Simulation summary

Formula, Space group, Case, Functional, Result, expt.
NbCd3, Pm-3m, -, mBEEF, DOS within ~0.2 eV of E_F 0.418 states/eV per atom; average Fermi velocity 4.879 10⁵ m/s, -
MgCd2ZnSe4, R3m, -, r²SCAN, electron band mass 0.13 m_0, -
Al₂As₃In₂Sb, "P4̄m2, No. 115", -, BEEF-vdW, bulk modulus K 50 GPa, -
CdCuOS, "P4/nmm, No. 129", +1.5% isotropic strain within the (100) plane, HSE, DOS within ~0.2 eV of E_F 0.160 states/eV per atom; energy relative to the unstrained structure 1.838 meV per atom; mean in-plane stress (negative in compression) 1.130 GPa, -
diiron phosphide, "I4/mcm, No. 140", -, SevenNet-l3i5 (machine-learned potential), formation energy from the elements -0.4 eV/atom, Fe2P (P-62m): formation enthalpy = -39 kcal/mol (298 K)
AlB₂InN₄, "Pmm2, No. 25", -, GGA-PBEsol, electron band mass 0.35 m_0, -
hafnium(IV) nitride, "C2/m, No. 12", -, GGA-PBEsol, E − E(I4̄3d) -16.88 meV per atom, -
Pd₇Zn, "I4/mmm, No. 139", -, HSE, bulk modulus K 168 GPa, -
AgGa₂Ge₅, "Fmmm, No. 69", -, DFT-LDA, DOS within ~0.2 eV of E_F 0.376 states/eV per atom, -
PtRh, "R3̄m, No. 166", -, r²SCAN+SOC, (ρλ)_ab 4.174 10⁻¹⁶ Ω m²; ρλ figure of merit for c-axis transport 4.253 10⁻¹⁶ Ω m², -
TiCuB, Cmcm, -, PET-OMAD-S (machine-learned potential), atomic volume 11 Å³/atom, -
Cl₄CoF₂Sn, "P1̄, No. 2", -, LDA+U, total magnetic moment per atom 0.4 μB per atom, -
FeIr₃, "P4/mmm, No. 123", -, TM, atomic volume 14 Å³/atom, -
YTlSe2, P63/mmc, -, r²SCAN, lattice constant a 4.159 Å; lattice parameter c 15.56 Å; ρ 6.429 g cm⁻³; mean nearest-neighbor separation 2.991 Å; shortest Y–neighbor distance in the first coordination shell 2.878 Å; longest Y bond length in the first coordination shell 2.878 Å, YTlSe2 (monoclinic): density = 6.34 g/cm³ (X-ray)
GaRh₇, "Fm3̄m, No. 225", "+2.4% uniaxial deformation along [001], cell otherwise fixed", r²SCAN+rVV10+SOC, DOS within ~0.2 eV of E_F 1.031 states/eV per atom; energy relative to the unstrained structure 9.574 meV per atom; longitudinal stress in uniaxial tension (+) or compression (−) 9.017 GPa, -
Cu3SbTe4, C2/m, -, MACE-MPA-0 (machine-learned potential), formation energy from the elements 0.0 eV/atom, -